DFT results

When CH$_3$NCH$_2$ adsorption on Ni-terminated δ-Ni$_2$Si(100), axes ordered b < a < c is calculated with r2SCAN+rVV10//rev-vdW-DF2 (remark: the same calculation in rev-vdW-DF2 missed its lab check), the adsorption energy (negative if bound) is -1.66 eV and the formation energy (against CH4(g), NH3(g) and H2(g)) is 1.83 eV.

When the reaction Ni(tmeda)Cl2* + H* → Ni(tmeda)Cl* + HCl* on Ni/Si-terminated NiSi(111) (tmeda: tetramethylethylenediamine) is calculated with r2SCAN+rVV10//rev-vdW-DF2 (remark: the same calculation in rev-vdW-DF2 missed its lab check; only an estimate, as no saddle converged; further bonds break past the saddle), the activation barrier from the separately adsorbed reactants is 1.49 eV.

We ran r2SCAN ΔSCF on HSE06 geometries on a Ga atom (bonded to 6 O at 1.87 to 2.28 Å; 3.1 Å from the defect's centre; at the interface) at an O vacancy (charge 0; 2.8 Å into the amorphous In3GaZn2O8 from the interface) in a stack of amorphous Al2O3 on amorphous In3GaZn2O8 (remark: atoms' shifts narrowly missed their lab check; one small model of the interface; includes a wider rearrangement of the stack; not converged with the cell's size) and found that its core-level Ga 2p binding-energy shift (relative to the mean line inside the amorphous In3GaZn2O8 without the defect) is 0.68 eV.

When N$_{Ga}$ in wurtzite GaN in P6$_3$mc, no. 186 (charge 0, atom: N with 3 N at 1.55 Å, part of the defect) is calculated with PBEsol ΔSCF on r2SCAN geometries (remark: such values missed their lab check), the core-level N 1s binding-energy shift (relative to the perfect crystal) is 3.55 eV.

When a Ga atom (neighbours O at 1.79, 1.82 and 1.83 Å; nearest metal Ga at 2.87 Å; 2.15 Å from the defect) at an O vacancy holding one H (charge 0; as H on metal; the missing O was bonded to 2 Ga and 1 Zn; nearest metals Zn at 1.6 Å, Ga at 1.9 Å, Ga at 2.2 Å, Zn at 3.3 Å and Zn at 3.6 Å) in amorphous oxide of Ga and Zn in the atomic ratio 2:1 is calculated with LAK on r2SCAN geometries (remark: a learned potential made the glass; this form is never the stable one in HSE06), the net s spin on the atom (in its PAW sphere) is 0.018 electrons, the net p spin on the atom (in its PAW sphere) is 0.056 electrons and the net d spin on the atom (in its PAW sphere) is 0.019 electrons.

We ran DFT-r2SCAN on an O atom (bonded to 3 Ga; 3.52 Å from the defect) at interstitial H (charge -1; as H on metal; nearest metals Ga at 1.5 Å, Ga at 2.7 Å, Ga at 2.9 Å, Ga at 3.1 Å and Ga at 3.4 Å) in amorphous Ga2O3 (remark: such values missed their lab check; a learned potential made the glass; usually not the lowest form at this charge) and found that its quadrupole coupling C_Q of ¹⁷O is 5.08 MHz and its field-gradient asymmetry η is 0.88.

We ran transition-state theory on rev-vdW-DF2//r2SCAN+rVV10 on the reaction [C4H9O3P]H* + Ru(EtCp)2 → [C4H9O3P]Ru(EtCp)* + EtCpH (Ru(EtCp)2 = bis(ethylcyclopentadienyl)ruthenium) at a full inhibitor layer of butylphosphonic acid (bound by BuPO3H2 + OH* → PC4H10O3* + H2O; 5.6 per nm²), less one molecule per cell, on OH-covered Cu$_2$O(100) (5.6 bridging OH per nm²), a model for native Cu oxide (1.43 nm² supercell, gas pressure 10 Pa) (remark: not checked against measurements; from a constrained structure, not a true saddle; the reference layer relaxed to a lower form; with estimated vibrations) and found that its log10 of the rate constant of the reaction from the adsorbed state in s⁻¹ (250 °C) is -36.0.

When the reaction CH3I* → CH3* + I* on Al-terminated θ-CuAl2(001) is calculated with rev-vdW-DF2 (remark: not checked against measurements), the reaction energy (each species adsorbed separately) is -1.66 eV.

We ran DFT-r2SCAN on Si at the coincidence-site-lattice interface Cu(111)/bcc Ta(110) (solute coverage 1 atom per 0.78 nm², 14:10 coincidence cell, 10.2° rotation, Ta strained 3.1% and -2.7%) (remark: not checked against measurements; an idealized interface, with no sites tried inside the Ta) and found that its segregation energy from a substitutional site in bulk Cu (negative if bound) (most stable site) is -0.41 eV.

When an O atom (bonded to H and C, and to Ru of the surface) of intact adsorbed EtCOOH on clean RuAl(110) (adsorbed at an areal density of 1.00/nm²) is calculated with RPBE ΔSCF on r2SCAN+rVV10 geometries (remark: its lab check passed, but had no case like this), the core-level O 1s binding energy (from the Fermi level, calibrated to one measured line) is 533.17 eV.

When a (001)-oriented TiO$_2$/ZrO$_2$ superlattice in the rutile structure (7 and 1 cation planes in turn, stress-free, space group Pmna, the ideal rutile cell's axes a ≤ b, single domain at 0 K and fixed strain) is calculated with DFT (LDA) (remark: the same calculation in r2SCAN+rVV10 missed its lab check; one mode may be slightly unstable; undoped rutile TiO2 comes out much too soft), the mean static permittivity is 176, the static permittivity normal to the layers is 235, the static permittivity along a is 146, the static permittivity along b is 146 and the static permittivity along c is 235.

We ran r2SCAN+rVV10 on one indium atom adsorbed on a graphene sheet and found that its distance to the nearest C atom (at the easiest hop's saddle) is 2.59 Å, its height above the clean surface's outermost atom (at the easiest hop's saddle) is 2.52 Å, its Bader charge (at the easiest hop's saddle) is 0.61 e and its magnitude of its Hirshfeld spin moment (at the easiest hop's saddle) is 0.16 μB.

We ran r2SCAN + a Boltzmann size-effect model on Ni$_3$Li$_5$N$_3$ in P$\bar{6}$2m, no. 189 (single-crystalline, (10$\bar{1}$1) top surface, I ∥ [$\bar{1}$2$\bar{1}$0], specularity parameter p = 0 at all surfaces) (remark: not checked against measurements; its bulk resistivity comes from a calculation that missed its lab check) and found that its thin-film resistivity at 295 K (5 nm thick) is 680 μΩ cm, its thin-film resistivity at 295 K (10 nm thick) is 357 μΩ cm and its thin-film resistivity at 295 K (20 nm thick) is 196 μΩ cm.

When O at the Σ7 twist grain boundary on the (111) plane of fcc Cu (areal solute density 1/1.16 nm⁻²) is calculated with RPBE (remark: only its sign in r2SCAN was checked against measurements), the Rice-Wang change in the work of separation per solute atom (negative if embrittling) (solute at its most stable site on either fracture surface) is -1.17 eV.

When the reaction [C6H6N]* + Ru(dmbd)(CO)3 → [C6H6N]Ru(dmbd)(CO)2* + CO (Ru(dmbd)(CO)3 = tricarbonyl(2,3-dimethylbutadiene)ruthenium) at a full inhibitor layer of aniline (bound by aniline → C6H6N* + ½ H2; 1.9 per nm²) on clean Ru(0001) surface (slab cell with a surface area of 1.57 nm²) is calculated with r2SCAN+rVV10 (remark: not checked against measurements; from a constrained structure, not a true saddle), the transition-state energy (relative to the separated reactants) is -0.39 eV and the activation barrier (from the adsorbed state) is 0.49 eV.

When Ru on In's site in zinc-blende InP in F-43m (in the growth that favours it most, with chemical potentials relative to the elements of -0.78 eV for Ru and -0.05 eV for In) is calculated with r2SCAN+rVV10 with HSE06 band edges (remark: the defect may not keep this charge in a larger cell; not checked against measurements), the formation energy with Fermi level at valence band top (charge -2) is 5.89 eV.

When an isolated pair of neutral I and Pt atoms (lowest electronic state found, spin-unrestricted) is calculated with scalar-relativistic r2SCAN, the expectation value of S² (0.4 Å apart) is 0.77, the expectation value of S² (0.45 Å apart) is 0.76, the expectation value of S² (0.5 Å apart) is 0.76, the expectation value of S² (0.6 Å apart) is 3.76, the expectation value of S² (0.7 Å apart) is 0.76 and the expectation value of S² (0.8 Å apart) is 0.75.

We ran transition-state theory on HSE06-D3(BJ)//r2SCAN+rVV10 on the ligand transfer Cl* + HCOOH → HCOO* + HCl, which hands HCOO to a top Cu atom (originally bonded to 4 Cl) on CuCl$_2$(001) (A = 1.67 nm² per surface cell) (remark: r2SCAN+rVV10 missed its lab check on barriers; a lower magnetic state may exist; its electronic state is in doubt; the saddle may be that of another motion) and found that its log10 of the rate of crossing the barrier in s⁻¹ (from the gas at 1 Torr, per free site, 150 °C) is -21.6, its log10 of the rate of crossing the barrier in s⁻¹ (from the gas at 1 Torr, per free site, 250 °C) is -17.1, its log10 of the rate of crossing the barrier in s⁻¹ (from the gas at 1 Torr, per free site, 350 °C) is -14.1, its log10 of the rate constant of crossing the barrier in s⁻¹ (from the adsorbed state, 150 °C) is -13.7, its log10 of the rate constant of crossing the barrier in s⁻¹ (from the adsorbed state, 250 °C) is -8.9 and its log10 of the rate constant of crossing the barrier in s⁻¹ (from the adsorbed state, 350 °C) is -5.7.

When a Zn atom (bonded to 5 O; 3.49 Å from the defect) at an O vacancy (charge +2; the missing O was bonded to 2 Ga and 1 Zn; nearest metals Ga at 2.3 Å, Zn at 2.7 Å, Ga at 3.2 Å, Ga at 3.4 Å and Zn at 3.5 Å) in amorphous phase of In-Ga-Zn-O with 1:3:2 cation stoichiometry is calculated with HSE06 on r2SCAN geometries (remark: such values missed their lab check; a learned potential made the glass), the quadrupole coupling C_Q of ⁶⁷Zn is 9.3 MHz.

When the reaction Hf* + 4 F* + HCOOH(g) → Hf vacancy + HfF3(HCOO)(g) + HF(g) at a top Hf atom (originally bonded to 6 F) on a-HfF$_4$ (A = 1.39 nm² per surface cell) is calculated with r2SCAN+rVV10 (remark: this method missed its lab check on which materials etch; one site of one small amorphous model), the overall reaction energy per atom removed is 3.17 eV.

When the etch step F2(g) → F (on a further Si) + F (on the site's own Si and its neighbour Ge), with the surface's Si-Ge parted (the first reaction of F2 near the Si-Si back bond of (*Ge)(*GeF)(*Si)SiF) on Si0.5Ge0.5(100)-(2×1), with one F on each dimer atom (at a site with one Si that starts bonded to F at 1.59, Si at 2.35, Ge at 2.39 and Ge at 2.47 Å, 1.22 nm² cell) is calculated with transition-state theory on rev-vdW-DF2//r2SCAN+rVV10 (remark: r2SCAN+rVV10 missed its lab check on barriers; another bond may react more easily; one random arrangement of the alloy; the saddle may be that of another motion), the log10 of the rate of crossing the barrier in s⁻¹ (from the gas at 1 Torr, per free site, 25 °C) is 4.6, the log10 of the rate of crossing the barrier in s⁻¹ (from the gas at 1 Torr, per free site, 250 °C) is 4.3 and the log10 of the rate of crossing the barrier in s⁻¹ (from the gas at 1 Torr, per free site, 600 °C) is 4.2.

We ran r2SCAN+rVV10 on r2SCAN geometries on an added molybdenum atom in amorphous silicon oxycarbide with 9% C and no H (mean of per-cell minimum-energy sites) (remark: not checked against measurements; the glass is a bond-switching model; inside a band) and found that its transition level above valence band (+3/+2) is -0.06 eV.

We ran r2SCAN + T-matrix and Boltzmann transport on In$_{Al}$ in alpha-Al$_2$O$_3$ (charge q = 0, n$_{def}$ = 1×10²⁰ cm⁻³) (remark: this method missed its lab check) and found that its mean phonon-defect scattering rate (2 THz) is 1.3 ns⁻¹, its mean phonon-defect scattering rate (3 THz) is 13 ns⁻¹, its mean phonon-defect scattering rate (4 THz) is 200 ns⁻¹, its mean phonon-defect scattering rate (6 THz) is 130 ns⁻¹, its mean phonon-defect scattering rate (8 THz) is 93 ns⁻¹ and its mean phonon-defect scattering rate (12 THz) is 110 ns⁻¹.

When a free-standing (010) film of 6 cation layers cut from non-polar orthorhombic (Pbcn) Hf0.5Zr0.5O2 (indexed on a 4.9 × 5.7 × 5.2 Å cell, Hf and Zr in alternate planes, with 1 H2O taken up on each face per 26 Å² cell) is calculated with r2SCAN+rVV10 (remark: not checked against measurements; it may have no barrier to the lower form; sensitive to the arrangement of H; only metastable), the mean cation Bader charge in cation layer 1 (counted from the face with the higher vacuum level) is 2.64 e, the mean cation Bader charge in cation layer 2 (counted from the face with the higher vacuum level) is 2.68 e, the mean cation Bader charge in cation layer 3 (counted from the face with the higher vacuum level) is 2.68 e, the mean cation Bader charge in cation layer 4 (counted from the face with the higher vacuum level) is 2.68 e, the mean cation Bader charge in cation layer 5 (counted from the face with the higher vacuum level) is 2.67 e and the mean cation Bader charge in cation layer 6 (counted from the face with the higher vacuum level) is 2.64 e.